Calculated properties

Task: estimate the HSE06 on r2SCAN geometries result for an In atom (bonded to 5 O; 3.84 Å from the defect) at interstitial H (charge +1; as a hydroxyl; nearest metals In at 2.3 Å, Ga at 2.4 Å, Ga at 2.7 Å, In at 3.0 Å and In at 3.2 Å) in amorphous In-Ga-O with In:Ga = 2:1 (remark: such values missed their lab check, which had only other elements; a learned potential made the glass).
Answer: C_Q(¹¹⁵In) 280 MHz

Task: estimate the r2SCAN+rVV10 result for an antiparallel bilayer of GaSe-type AlS on GaS in AbbA BaaB stacking (site letters run upward, cations lowercase and anions uppercase, layers constrained to equal in-plane lattice constants) (remark: not checked against measurements).
Answer: vdW gap d$_{vdW}$ (atomic plane to atomic plane) 3.243 Å, change in electrostatic potential from the bottom vacuum to the top vacuum 17.4 mV, rigid-layer shear mode frequency 17.7 cm-1, layer-breathing mode (LBM) frequency for rigid layers 35.3 cm-1 and Δn$_{e}$ transferred from the lower to the upper layer -0.47 ×10¹² cm⁻²

Q: What does r2SCAN + T-matrix and Boltzmann transport give for a substitutional As impurity at the Te site (AsTe) in cubic zinc telluride [F$\bar{4}$3m] (charge state -1, free-carrier scattering neglected, defect concentration 1 × 10²⁰ cm⁻³) (remark: this method missed its lab check on dopants that give free carriers)?
A: The lattice thermal conductivity κ$_{L}$ at 300 K in the mass-only approximation for defect scattering is 17.0 W/(m·K).

Task: estimate the harmonic transition-state theory on rev-vdW-DF2 result for BH$_{3}$(a) → BH$_{2}$(a) + H(a) on Rh(211) precovered with 1.7 hexafluoroacetylacetonato ligands/nm² (1.78 nm² cell, hfac: hexafluoroacetylacetonate) (remark: this method missed its lab check on clean surfaces' barriers; the layer has a lower arrangement that the search missed; the search may have missed a lower arrangement of the layer; any barrier to entering the layer is left out).
Answer: log10 of the probability of reaction per impinging gas molecule at 300 °C, provided the layer does not block it 0.0

Q: What does PBEsol on r2SCAN geometries give for In_i in amorphous In$_{2}$O$_{3}$ (q = +3, E$_{F}$ = E$_{g}$/2 above the VBM, average of the lowest-energy sites of all cells) (remark: not checked against measurements; a learned potential made the glass; the glass settled further in some cells)?
A: The solution energy referenced to bulk In is -4.08 eV and the solution energy relative to an isolated In atom is -6.80 eV.

Q: What does rev-vdW-DF2 give for cyclo[CH(SiI3)CHCHCHCH] adsorbed on Si-terminated Mo5Si3(110) (remark: this method missed its lab check; some starts fell apart, so it may be short-lived)?
A: The energy of adsorption (negative = exothermic) is -1.88 eV and the ΔE$_{form}$ (ref. HI(g), SiH$_{4}$(g), CH$_{4}$(g), H$_{2}$(g)) is 1.93 eV.

Q: What does rev-vdW-DF2 give for a 3-layer stack of GaS in AbbA BccB AbbA stacking (sites lettered from the bottom, anions in capitals) (remark: not checked against measurements; this method probably binds layers somewhat too strongly)?
A: The interlayer binding energy per interface is 15.86 meV Å⁻².

Q: What does harmonic transition-state theory on RPBE//rev-vdW-DF2 give for the reaction Al(iPr-amd)Cl* → AlCl* + iPr-amd* on Al-terminated NiAl(100) (iPr-amd: N,N'-diisopropylacetamidinate) (remark: DFT didn't follow the whole path)?
A: The log10 of the forward rate constant in s⁻¹ at 200 °C is 3.8, the log10 of the forward rate constant in s⁻¹ at 300 °C is 5.5, the log10 of the forward rate constant in s⁻¹ at 400 °C is 6.6 and the log10 of the reverse rate coefficient in s⁻¹ per surface site at 300 °C, for unit coverages of the reacting species is -5.1.

Q: What does r2SCAN give for a complex of a substitutional C impurity at the Al site and a substitutional C impurity at the O site (CAl–CO) in sapphire (aluminum oxide) (charge 0, C1 symmetry, atom: one of the defect's two C, with 1 C, 3 Al and 2 O as neighbours)?
A: The on-site IFC along the stiffest principal axis (rest of the lattice fixed) is 52.6 eV/Å², the on-site force constant along the intermediate principal axis (all other atoms fixed) is 18.3 eV/Å² and the on-site force constant along the softest direction (all other atoms fixed) is 10.2 eV/Å².

Q: What does ωB97X-D3(BJ) give for the protolytic ligand substitution of Ta(CH$_{3}$)$_{3}$Cl$_{2}$(g) with CH$_{3}$C(O)OH(g) that produces Ta(CH$_{3}$C(O)O)(CH$_{3}$)$_{3}$Cl(g) and releases HCl(g)?
A: The reaction entropy ΔS$_{r}$ (298 K, 1 bar) is -36.2 J/(mol K) and the ΔZPE of reaction is -8.9 kJ mol⁻¹.

Q: What does HSE06 give for Cu on a lattice site (CuGe) in diamond-cubic germanium [Fd$\bar{3}$m] (at the measured lattice, charge -1, spin 1, about C3v symmetry, nucleus: Ge with 1 Cu at 2.31 Å and 3 Ge at 2.45 Å, 2.31 Å from the atom with the most spin) (remark: the ground state is unsure; probably depends on the cell's size; sensitive to the k-mesh)?
A: The spin-up minus spin-down electron count in the atom's Voronoi cell is 0.006 electrons, the PAW-sphere s spin population of the atom is -0.003 electrons, the local p-channel spin population (PAW-sphere projection) is -0.003 electrons and the N$_{d}$↑ − N$_{d}$↓ in the atom's PAW sphere is 0.005 electrons.

Task: estimate the HSE06 result for V_O + 2 H near the a-ZrO$_{2}$/a-Al$_{2}$O$_{3}$ interface (in the amorphous Al$_{2}$O$_{3}$, 0.1 Å away from interface 1) (remark: one site in one model; a metastable level; the passivant doesn't stay bonded at the defect; the defect moves or rebonds away from this site; its depth differs with its charge; this method missed its lab check).
Answer: E$_{t}$ − E$_{v}$ (+4/+3), a-ZrO$_{2}$ 4.00 eV

Q: What does binary-encounter-Bethe (BEB) theory on G0W0 levels//ωB97X-D3(BJ) give for gaseous Mo(allyl)3 (name: tris(allyl)molybdenum) (remark: not checked against measurements)?
A: The peak electron-impact TICS is 32.8 Å² and the position of the maximum in the electron ionisation cross-section is 68 eV.

Q: What does rev-vdW-DF2 give for AlH(CH$_{3}$)$_{2}$* → AlH(CH$_{3}$)* + CH$_{3}$* on CH$_{3}$-precovered (6.6 nm⁻²) Al/Co-terminated CoAl(110) (in-plane cell area 0.91 nm²) (remark: the saddle has no imaginary mode on a rigid slab; the layer rearranges into a higher form than its reference, and a lower one may exist)?
A: The transition-state Al–C bond length for the bond being broken is 2.91 Å, the net charge on the adsorbate at the saddle point (Bader partitioning) is -0.01 e and the zero-point energy contribution to the forward activation barrier is 0.01 eV.

Q: What does r2SCAN-D4/SMD//B3LYP-D4 give for Ge–O bond cleavage of the Ge(GeH$_{3}$)(OH)$_{2}$–OGeH$_{3}$ cluster (native GeOx model) by HF in water (1 M etchant, 3 more waters treated explicitly, associative channel, distinct from the lowest-lying path found) (remark: this method missed its lab check)?
A: The Gibbs energy of activation at 25 °C taken as the largest increase from the reactants or any preceding minimum is 48.8 kJ mol⁻¹.

Q: What does r2SCAN+rVV10 on rev-vdW-DF2 geometries give for an ordered monolayer of the phosphonic acid C12H27O3P (R-PO(OH)2 → RPO3H* + H*, R = dodecyl, H* on a surface anion) on uncovered β-Ga$_{2}$O$_{3}$ (010) surface (grafting density 1.46 molecules/nm², 1 per simulation cell) (remark: not checked against measurements; the uncoated surface has a lower, rebuilt form; protons moved, so the layer isn't quite the equation's product)?
A: The per-molecule reaction energy ΔE$_{r}$ (from the uncoated surface and gaseous reactant, ΔE$_{r}$ < 0 favorable) is -5.51 eV.

Q: What does LAK on r2SCAN geometries give for GaSb (F-43m) with Si on 6.25% of the Ga sites (1.1×10²¹ cm⁻³) (periodic array of neutral dopants, at the undoped r2SCAN+rVV10 lattice, no spin-orbit coupling) (remark: not checked against measurements)?
A: The Fermi level relative to the conduction band minimum in the rigid-band model of the undoped host with the same number of electrons is 0.571 eV and the DOS(E$_{F}$) of the pristine host under equivalent rigid-band electron doping is 6.7e+21 per eV per cm³.

Q: What does TASK on r2SCAN geometries give for InP (F-43m) with Hg on 6.25% of the In sites (1.2×10²¹ cm⁻³) (periodic array of neutral dopants, at the undoped r2SCAN+rVV10 lattice, no spin-orbit coupling) (remark: not checked against measurements)?
A: The E$_{VBM}$ − E$_{F}$ of the pure host at equal hole concentration with a homogeneous compensating background charge is 0.283 eV.

Q: What does HSE06 (relaxed in HSE06) give for interstitial O in amorphous In-Ga oxide (In:Ga = 1:5) (at a site where it rests at charge 0 as a peroxide ion, with O bonded to Ga at 1.97 Å, Ga at 2.01 Å, and O bonded to Ga at 1.92 Å, Ga at 2.02 Å) (remark: a learned potential made the glass; not checked against measurements, and a related check on crystals missed; one site in one model; includes a lasting rearrangement of the glass)?
A: The (0/2-) thermodynamic transition level above the valence band edge is 1.60 eV.

Task: estimate the harmonic transition-state theory on RPBE//rev-vdW-DF2 result for the reaction of adsorbed cyclo[CCCH$_{2}$CHCCHCH$_{2}$CH] with adsorbed O to adsorbed cyclo[CCCHCH$_{2}$CHCCHCH] and OH on Pt(111).
Answer: base-10 logarithm of the per-site forward rate constant in s⁻¹ at 200 °C and unit coverages -1.4, base-10 logarithm of the per-site forward rate constant in s⁻¹ at 300 °C and unit coverages 1.2, base-10 logarithm of the per-site forward rate constant in s⁻¹ at 400 °C and unit coverages 3.0 and log10 of the reverse rate coefficient in s⁻¹ per surface site at 300 °C, for unit coverages of the reacting species 1.5

Q: What does PBEsol ΔSCF on r2SCAN geometries give for a complex of a substitutional Ti impurity at the Si site and a vacant C site (TiSi–VC) in 4H-silicon carbide (4H polytype, charge -2, on the C site with 4 Si at 1.88 to 1.90 Å and the Si site with 4 C at 1.88 to 1.89 Å, atom: C with 3 Si at 1.85 to 1.86 Å and 1 Ti at 2.19 Å, 2.2 Å from the defect) (remark: such values missed their lab check)?
A: The C 1s core-level shift relative to the same site in the perfect crystal is -1.30 eV and the C 1s BE shift referenced to the mean over C sites in the pristine host is -1.27 eV.

Task: estimate the r2SCAN result for Pd diffusing interstitially in hexagonal tantalum disilicide [P6$_{2}$22].
Answer: Pd magnetic moment at the saddle point 0 μ_B, relaxation volume ΔV$_{rel}$ at the transition state 21.5 Å^3, shortest Pd–Si separation in the transition-state geometry 2.18 Å and shortest Pd–Ta separation in the transition-state geometry 2.59 Å

Task: estimate the HSE06 result for a complex of a substitutional Al impurity at the Ge site and a vacant O site (AlGe–VO) in tetragonal germania (charge 0, spin 1/2, about C2v symmetry, nucleus: Ge with 6 O at 1.86 to 1.93 Å, 3.41 Å from the atom with the most spin) (remark: this charge is never the stable one; the isotropic part lacks core polarization).
Answer: germanium-73 hyperfine tensor eigenvalue closest to zero -35.4 MHz, germanium-73 hyperfine tensor eigenvalue with the middle absolute value -35.5 MHz and largest-magnitude principal value of the ⁷³Ge hyperfine tensor -40.0 MHz

Q: What does r2SCAN give for an In atom (bonded to 5 O; 3.56 Å from the defect) at an O vacancy holding two H (charge 0; as two H on metals; the missing O was bonded to 2 In and 2 Zn; nearest metals In at 2.1 Å, Zn at 2.2 Å, Zn at 2.4 Å, In at 2.8 Å and Zn at 3.0 Å) in amorphous In-Zn-O with In:Zn = 1:2 (remark: such values missed their lab check, which had only other elements; a learned potential made the glass; includes a lasting rearrangement of the glass; the sign means little, as η is near 1)?
A: The C_Q(¹¹⁵In) is -229 MHz and the η$_{Q}$ is 0.90.